compound & symmetry & system & theory & result \\
\hline
ZnZr₃ & P4/mmm & spin-orbit: if heavy & isotropic Eliashberg theory in r2SCAN & isotropic Eliashberg Tc (r2SCAN, SOC-corrected where applicable) 4.2 K \\
Ta2OsIrSi2 & Pmc21 & - & DFT (r2SCAN) & bulk modulus 280 GPa \\
GeMgNiO₄ & Imma & - & r2SCAN+U+rVV10 & calculated band gap Eg 3.08 eV \\
KMo2O4 & P1 & temperature: 900, bands: hse06, carriers: electrons, doping: 19 & strained cells' stresses (r2SCAN) & longitudinal elastic modulus (AMSET input) 158 GPa \\
Fe2Ga2AlN5 & I-4m2 & - & hybrid DFT (HSE06) & calculated lowest direct bandgap 2.60 eV; calculated band gap with SOC 2.27 eV \\
Sc₂Sn₃Ti₃ & P6₃/mcm & - & DFT (r2SCAN) & crystal density 5.88 g cm⁻³; decomposition energy (negative if stable) 154 meV atom⁻¹; cohesive energy of the solid 4.39 eV/atom; DOS at EF 0.44 per eV per atom \\
Ba3C6F5 & P3m1 & - & DFT (r2SCAN) & spectral width of the transparent region above the lowest plasmon frequency 1.46 eV; hyperbolic bandwidth 1.45 eV; chroma in the L*a*b* color space 71; CIE 1976 lightness (L*) 54; red–green coordinate a* 44; b* 56 \\
HfNO₃Ta & P2₁ & - & r2SCANh, of the electrons alone, at long wavelengths & birefringence Δn 0.117; refr. index 2.372 \\